[PBEsol] MoSSe, sheet, +3% biaxial strain in its plane: energy relative to the unstrained cell = 24.03 meV/atom, mean in-plane stress, positive in tension = 4.217 N/m
[PBE] PbSb2O6-type SrSb2O6, under biaxial strain of -3.6% in the (0001) plane, other dimensions fixed: energy relative to the unstrained cell = 41.89 meV/atom, mean in-plane stress, positive in tension = -12.98 GPa
[revPBE] half-Heusler TiCoSb in F-43m, -2% biaxial strain in the (111) plane: energy relative to the unstrained cell = 10.63 meV/atom
[PBEsol] orthorhombic Co2P, -2.25% [001] uniaxial strain, lateral dimensions fixed: energy relative to the unstrained cell = 7.881 meV/atom, uniaxial stress, positive in tension = -11.16 GPa